DFT results

Fe replacing Al (next to 8 Al and 4 Ta) in Al6NbTa (space group P4/mmm, no. 123) (1 in 24) was studied in PET-OMat-S (machine-learned potential), where its energy of substitution equals 1.09 eV.
Sn replacing In in AuInSb2 (space group R3m, no. 160) (1 in 7) was studied in GGA-PBE, where its energy of substitution equals -0.31 eV.
Within GGA-PBE, Si substituting for In in InBP2 (space group R3m) (1 in 7) is found to have an energy of substitution of -0.60 eV.
Sn replacing In (site 1 of 5) in AlIn5N6 (space group P3m1, no. 156) (1 in 15) was studied in PET-OMAD-S (machine-learned potential), where its energy of substitution equals -0.06 eV.
Within GGA-PBEsol, Sb replacing As in zinc-blende gallium(III) arsenide (space group F-43m, no. 216) (1 in 16) is found to have an energy of substitution of 0.57 eV.
Ba substituting for La in La2ZnTiO6 (space group R-3) (1 in 6) was studied in PET-OMat-S (machine-learned potential), where its energy of substitution equals 3.27 eV.
Ga replacing Al (site 2 of 3) in Al3Hf8Ge (space group P422, no. 89) (1 in 6) was studied in SevenNet-0 (machine-learned potential), where its energy of substitution equals -0.29 eV.
Se substituting for S (next to 1 Hg and 3 Zn) in HgZnS2 (space group P63mc) (1 in 16) was studied in GGA-PBEsol, where its energy of substitution equals 0.14 eV.
Within MACE-MPA-0 (machine-learned potential), Bi replacing Te (site 1 of 3) in MoWSeTe3 (space group P3m1, no. 156) (1 in 12) (remark: doubtful: it includes the strain energy of another functional's geometry) is found to have an energy of substitution of 1.16 eV.
Within SevenNet-0 (machine-learned potential), Al replacing Ge (site 1 of 2) in Ge2STe (space group Cm, no. 8) (1 in 18) (remark: doubtful: it relaxed to a cell whose proportions differ from the given one's by over 8%) is found to have an energy of substitution of -0.88 eV.
Within r2SCAN+D3(BJ), Sc replacing Mo in MoW3S8 (space group P-6m2, no. 187) (1 in 4) is found to have an energy of substitution of 0.51 eV.
Zn replacing Al in GaAl2InSc4N8 (space group P2/m, no. 10) (1 in 4) was studied in DFT-LDA (remark: doubtful: it includes the strain energy of another functional's geometry), where its energy of substitution equals 3.49 eV.
Zn replacing In (site 2 of 2) in InB2N3 (space group P3m1, no. 156) (1 in 8) was studied in r2SCAN+D3(BJ), where its energy of substitution equals -1.93 eV.
Within DFT-LDA, Zr replacing Y in yttrium orthoaluminate (YAlO3) (space group Imma, no. 74) (1 in 8) (remark: doubtful: it includes the strain energy of another functional's geometry) is found to have an energy of substitution of 3.15 eV.
Within GGA-PBE, P replacing Si (next to 2 C) in Si3C (space group P-4m2, no. 115) (1 in 24) is found to have an energy of substitution of 0.58 eV.
Within vdW-DF-cx, W replacing Mo (site 1 of 2) in Mo2NbTaP4 (space group Amm2, no. 38) (1 in 6) (remark: doubtful: it includes the strain energy of another functional's geometry) is found to have an energy of substitution of 0.40 eV.